DFT results

1. supported Zn_6 cluster on hydroxylated α-Al2O3(0001) at a bridging-OH density of 15.3 nm⁻², lowest flat-lying form: r2SCAN+rVV10 (remark: the flat form isn't level) shortest Zn-Zn internuclear distance in the cluster 2.50 Å, nearest-neighbour distance to surface O 2.22 Å, Q_Bader of the cluster 0.13 e, net Hirshfeld spin moment of the cluster 0.0 μ_B, adhesion energy of the cluster to the support, without cluster relaxation energy (positive = attractive) 1.84 eV